At the MEAM (force field) level, monoclinic PtCu5 [C2/m] (+0.5% uniaxial strain along [001]) shows an energy relative to the unstrained cell of 0.115 meV/atom and a uniaxial stress, positive in tension of 0.580 GPa.
At the CHGNet 0.3.0 (machine-learned potential) level, monoclinic HfWO5 [Pm] (-3% biaxial strain in the (100) plane) shows an energy relative to the unstrained cell of 19.45 meV/atom and a mean in-plane stress, positive in tension of -7.714 GPa.
According to PET-MAD-S 1.6 (machine-learned potential), trigonal ordered CuIn0.5Ga0.5O2 [P-3m1] (-1% biaxial strain in the (10-10) plane) has an energy relative to the unstrained cell of 2.490 meV/atom and a mean in-plane stress, positive in tension of -3.248 GPa.
At the PET-OMAD-S (machine-learned potential) level, a free-standing 2D crystal of germanium phosphide (GeP) (+2.25% biaxial strain in its plane) shows an energy relative to the unstrained cell of 8.852 meV/atom and a mean in-plane stress, positive in tension of 1.943 N/m.
At the DFT (PBEsol) level, monoclinic SnCO4 [Cc] (-1% biaxial strain in the (001) plane) shows an energy relative to the unstrained cell of 1.038 meV/atom and a mean in-plane stress, positive in tension of -1.045 GPa.
According to DFT (LDA), hexagonal ordered W0.25Mo0.75Te2 [P-6m2] (-1% uniaxial strain along [11-20]) has an energy relative to the unstrained cell of 1.033 meV/atom and a uniaxial stress, positive in tension of -1.390 GPa.
According to DFT (PBEsol), trigonal InAl2As3 [P3m1] (+1.6% uniaxial strain along [0001]) has an energy relative to the unstrained cell of 2.168 meV/atom and a uniaxial stress, positive in tension of 1.782 GPa.
According to MEAM (force field), rhombohedral PdCo [R-3m] (-2.25% biaxial strain in the (0001) plane, other dimensions held) (remark: not the ground state) has an energy relative to the unstrained cell of 24.23 meV/atom and a mean in-plane stress, positive in tension of -14.02 GPa.
At the PET-OMat-S (machine-learned potential) level, a free-standing 2D crystal of TiSSe (+1.2% uniaxial strain in its plane, at right angles to a shortest lattice vector) shows an energy relative to the unstrained cell of 0.940 meV/atom and a uniaxial stress, positive in tension of 0.718 N/m.
At the RPBE level, trigonal In3PAs2 [P3m1] (+3% biaxial strain in the (0001) plane, other dimensions held) shows an energy relative to the unstrained cell of 18.09 meV/atom and a mean in-plane stress, positive in tension of 2.979 GPa.
At the rev-vdW-DF2 level, MgGeTe3 [Pm] (-2.4% biaxial strain in the (001) plane) shows an energy relative to the unstrained cell of 6.096 meV/atom and a mean in-plane stress, positive in tension of -1.396 GPa.
At the PET-MAD-S 1.6 (machine-learned potential) level, baddeleyite-type NbNO [P2_1/c] (+3% uniaxial strain along [001], other dimensions held) shows an energy relative to the unstrained cell of 13.45 meV/atom and a uniaxial stress, positive in tension of 12.81 GPa.
At the rigid-ion Morse (force field) level, cubic perovskite barium stannate (+0.5% uniaxial strain along [111]) shows an energy relative to the unstrained cell of 0.263 meV/atom and a uniaxial stress, positive in tension of 1.201 GPa.
At the DFT (LDA) level, hexagonal MoSeTe [P-6m2] (+2.25% uniaxial strain along [1-100]) shows an energy relative to the unstrained cell of 4.977 meV/atom and a uniaxial stress, positive in tension of 3.294 GPa.
According to PBE+rVV10L, a free-standing 2D crystal of ordered MoS0.5Se1.5 (+2% uniaxial strain in its plane, at right angles to a shortest lattice vector) has an energy relative to the unstrained cell of 4.060 meV/atom and a uniaxial stress, positive in tension of 2.117 N/m.
At the DFT (PBEsol) level, h-scandium nitride (-1% uniaxial strain along [0001]) shows an energy relative to the unstrained cell of 1.524 meV/atom and a uniaxial stress, positive in tension of -3.572 GPa.
At the PET-OMat-S (machine-learned potential) level, MoAg [P4/mmm] (+2.4% biaxial strain in the (001) plane) shows an energy relative to the unstrained cell of 15.42 meV/atom and a mean in-plane stress, positive in tension of 6.084 GPa.
According to SevenNet-0 (machine-learned potential), TiV3O8 [P2/m] (+1% biaxial strain in the (001) plane) has an energy relative to the unstrained cell of 1.427 meV/atom and a mean in-plane stress, positive in tension of 2.220 GPa.
At the PBEsol+D3 level, delafossite CuInO2 [R-3m] (+1.6% biaxial strain in the (11-20) plane) shows an energy relative to the unstrained cell of 5.624 meV/atom and a mean in-plane stress, positive in tension of 4.072 GPa.
According to DFT (r2SCAN), orthorhombic niobium(V) oxide (Nb2O5) [Pbam] (-1.5% biaxial strain in the (001) plane) has an energy relative to the unstrained cell of 2.274 meV/atom and a mean in-plane stress, positive in tension of -1.430 GPa.
At the MACE-MPA-0 (machine-learned potential) level, orthorhombic AgCuO4 [Imma] (-2% uniaxial strain along [010]) shows an energy relative to the unstrained cell of 1.126 meV/atom and a uniaxial stress, positive in tension of -1.241 GPa.
At the DFT (r2SCAN) level, monoclinic In6Se7 [P2_1/m] (+1.6% uniaxial strain along [010], other dimensions held) shows an energy relative to the unstrained cell of 1.544 meV/atom and a uniaxial stress, positive in tension of 1.214 GPa.
At the MACE-MPA-0 (machine-learned potential) level, orthorhombic Ba3ZrTi2O9 [Pmm2] (+1% uniaxial strain along [001]) shows an energy relative to the unstrained cell of 0.488 meV/atom and a uniaxial stress, positive in tension of 1.079 GPa.
At the PET-OMAD-S (machine-learned potential) level, monoclinic NbWSi4 [C2/m] (+1.5% uniaxial strain along [010], other dimensions held) shows an energy relative to the unstrained cell of 3.030 meV/atom and a uniaxial stress, positive in tension of 4.566 GPa.
According to MEAM (force field), orthorhombic Fe3Co [Cmmm] (+0.8% uniaxial strain along [100]) has an energy relative to the unstrained cell of 0.230 meV/atom and a uniaxial stress, positive in tension of 0.812 GPa.
At the DFT (PBEsol) level, orthorhombic ScPb2TaO6 [Pmm2] (+0.5% biaxial strain in the (001) plane) shows an energy relative to the unstrained cell of 0.455 meV/atom and a mean in-plane stress, positive in tension of 1.234 GPa.
At the WC level, rhombohedral octalithium plumbate (Li8PbO6) [R-3] (-0.8% uniaxial strain along [0001]) shows an energy relative to the unstrained cell of 0.281 meV/atom and a uniaxial stress, positive in tension of -1.131 GPa.
According to EAM (force field), trigonal ordered W0.5Mo0.5Al5 [P312] (+2% uniaxial strain along [11-20], other dimensions held) has an energy relative to the unstrained cell of 1.948 meV/atom and a uniaxial stress, positive in tension of 1.650 GPa.
At the DFT (PBE) level, cubic NbCoPb [F-43m] (+4.5% biaxial strain in the (110) plane, other dimensions held) shows an energy relative to the unstrained cell of 64.40 meV/atom and a mean in-plane stress, positive in tension of 10.74 GPa.
At the PET-OMat-S (machine-learned potential) level, monoclinic MgMo4Al [C2/m] (-2.4% biaxial strain in the (001) plane) shows an energy relative to the unstrained cell of 12.56 meV/atom and a mean in-plane stress, positive in tension of -5.157 GPa.
At the DFT (LDA) level, tetragonal ordered PbHf0.5Ti0.5O3 [P4mm] (-1.5% biaxial strain in the (001) plane) shows an energy relative to the unstrained cell of 5.118 meV/atom and a mean in-plane stress, positive in tension of -3.953 GPa.
According to PBE+D3(BJ), monoclinic AuAgTe4 [P2/c] (-4.5% biaxial strain in the (100) plane) (remark: doubtful) has an energy relative to the unstrained cell of 18.16 meV/atom.